## Au(001) in contact with Ti$_{5}$Si$_{3}$(10−10)
r2SCAN+rVV10 results
metal–substrate distance: 1.77 Å